An F atom (in C2F3O2; bonded to C; one of 3 alike) of the adsorbed product of the step OH* + CF3COOH → O2CCF3* + H2O on hydroxylated monoclinic HfO2(-111), with 2.3 terminal OH and 2.3 bridging OH per nm² (coverage 0.76 per nm²) was studied in PBEsol ΔSCF on r2SCAN+rVV10 geometries (remark: not checked against measurements; the product may have lower forms), where its EB(F 1s) − EB(F 1s, F bonded to C in CF3COOH gas) equals -1.16 eV.
RuCpEt(CO)2 adsorbed on amorphous SiO2 with 4.1 OH per nm² (non-dissociative adsorption, θ = 0.69 nm⁻²) was studied in ωB97M-V//r2SCAN+rVV10 (remark: the same calculation in r2SCAN+rVV10 missed its lab check; one small patch, and a learned potential made the glass; the surface is metastable, as it has a lower form), where its binding energy to the surface (negative if bound) equals -0.97 eV.
MoBr4 adsorbed on Mo(110) precovered with 8.0 N per nm² (1.12 nm² cell) was studied in optB88-vdW//rev-vdW-DF2 (remark: the same calculation in rev-vdW-DF2 missed its lab check on clean surfaces; the layer rearranges into a higher form than its reference, and a lower one may exist; an adsorbed state may be short-lived; it may split as it lands), where its ΔE_ads (negative for stable adsorption) equals -3.35 eV and its change in E_ads with respect to the pristine surface (positive = less strongly bound) equals 2.88 eV.
Within ωB97M-V without VV10//ωB97X-D3(BJ), gaseous SiCl(OSiH3) (name: chloro(siloxo)silicon) is found to have a dipole moment of 1.02 D.
Within PBEsol on HSE06 geometries, substitutional Tc on the Ga site in GaInO4Zn (P2/m) (Ga and Zn ordered in rows, charge +3, spin 1/2, about Cs symmetry, nucleus: Tc with 5 O at 1.76 to 2.11 Å, part of the defect and with the most spin) (remark: transition-metal guests' couplings missed their lab check; the orbital term is left out, and may be large) is found to have an axial ⁹⁹Tc hyperfine coupling b (A∥ = a + 2b) of -116 MHz.
Within ωB97M-V//r2SCAN+rVV10, the reaction Ga* + 3 F* + 2 Si(CH3)3(OCH3)(g) → Ga vacancy + GaF(OCH3)2(g) + 2 SiF(CH3)3(g) at a top Ga atom (originally bonded to 3 F and 2 O) on fluorinated β-Ga2O3(010), with 11.6 F per nm² (1.37 nm² cell) (remark: r2SCAN+rVV10 missed its lab check on which materials etch; the surface is metastable, as it has a lower form) is found to have an overall reaction energy per removed atom of 4.34 eV.
Within transition-state theory on optB88-vdW//r2SCAN+rVV10, the reaction Ru(dmbd)(CO)3 → C9H9O3Ru* + H* (by C-H scission; Ru(dmbd)(CO)3 = tricarbonyl(2,3-dimethylbutadiene)ruthenium) at a full inhibitor layer of bis(dimethylamino)dimethylsilane (bound by SiMe2(NMe2)2 → SiC6H17N2* + ½ H2; 1.9 per nm²) on bare Ru(0001) (1.57 nm² cell, gas at 10 Pa) (remark: not checked against measurements; an unconfirmed saddle; assumes that the H is carried off; the inhibitors move aside, over an unknown barrier; with estimated vibrations) is found to have a log10 of the net rate per site in s⁻¹ at 150 °C, ignoring competing reactions of -11.6, a log10 of the net rate per site in s⁻¹ at 250 °C, ignoring competing reactions of -9.9 and a log10 of the net rate per site in s⁻¹ at 350 °C, ignoring competing reactions of -8.8.
an isolated pair of neutral Cs and Lu atoms (lowest electronic state found, head-on collision, by centre-of-mass energy) was studied in scalar-relativistic PBE0 (remark: not checked against measurements), where its r_min(E = 1000 eV) equals 0.744 angstrom and its r_min(E = 3000 eV) equals 0.550 angstrom.
Within r2SCAN molecular dynamics, the recoil ejection of SiCl from the surface of Si(111), with one Cl on each top Si atom (kick 50° from the outward normal at a random open azimuth to the group SiCl as a whole, which has 3 Si-Si bonds to the surface and whose Si lies 2.06 Å below the highest atom, 1.15 nm² cell at 0 K, one trajectory after a recoil of 8.811 eV) is found to have a restoring force on SiCl at 17.11 fs of 2.31 eV/Å, a restoring force on SiCl at 34.51 fs of 2.18 eV/Å, a restoring force on SiCl at 60.19 fs of 0.33 eV/Å, a restoring force on SiCl at 85.96 fs of -0.13 eV/Å, a restoring force on SiCl at 114.43 fs of 0.43 eV/Å and a restoring force on SiCl at 142.21 fs of 0.62 eV/Å.
A Si monovacancy neighboring an interstitial H atom (V(Si)–H(i)) in hafnon (hafnium(IV) silicate) (charge -3, atom: O with 2 Hf at 1.92 to 2.01 Å, 1.7 Å from the defect) was studied in r2SCAN ΔSCF (remark: such values missed their lab check), where its O 1s binding energy shift with respect to the pristine bulk equals -3.25 eV, its initial-state O 1s binding-energy shift with respect to the pristine crystal equals -2.68 eV and its final-state contribution to the O 1s core-level shift relative to the perfect crystal equals -0.57 eV.